Simulation summary

1. MoO$_{2}$Br$_{2}$···H$_{2}$O reactant complex on the gas-phase addition pathway to MoO(OH)$_{2}$Br$_{2}$, singlet state: PBE0-D3(BJ)//ωB97X-D3(BJ) (remark: not checked against measurements) enthalpy at 298 K with respect to the infinitely separated reactants -29.7 kJ/mol
2. unpassivated clean InP(110) surface, reaction Mg(C5H5)2(g) → MgC5H5* + C5H5* (dissociative adsorption; MgC5H5 goes to the P atom and C5H5 to the In atom) at two bonded surface atoms (bare In and bare P), 1.47 nm² supercell: r2SCAN+rVV10 (remark: not checked against measurements) reactant adsorption energy (negative if bound) -1.19 eV, reaction energy relative to the separated reactants -0.90 eV
3. reaction ScBr* → Sc* + Br* on Al/Sc-terminated Al3Sc(111) precovered with 12.1 N per nm², supercell area of 1.16 nm²: rev-vdW-DF2 (remark: this method missed its lab check on clean surfaces' barriers; the layer has a lower arrangement that the search missed; the barrier may be too high, as the path starts above the reactants' lowest state; the saddle has no imaginary mode on a rigid slab; the surface itself rearranges; the layer rearranges into a higher form than its reference, and a lower one may exist; may include a further rebuilding of the surface) coverage-induced shift of the transition-state energy from its clean-surface value, both relative to the gas phase -2.59 eV
4. tetragonal perovskite BaTiO$_{3}$, substitutional As on the O site, site 1b, first coordination shell 2 × Ti, average site–Ti distance 2.05 Å: HSE06 hybrid DFT (remark: the perfect host is probably unstable at 0 K) minimum As–O interatomic distance in charge state +5 1.74 angstrom, off-center displacement of As (charge state +5) 0.68 angstrom, minimum As–O interatomic distance in charge state +3 1.81 angstrom, off-center displacement of As (charge state +3) 0.95 angstrom, minimum As–O interatomic distance in charge state +1 1.92 angstrom, off-center displacement of As (charge state +1) 0.15 angstrom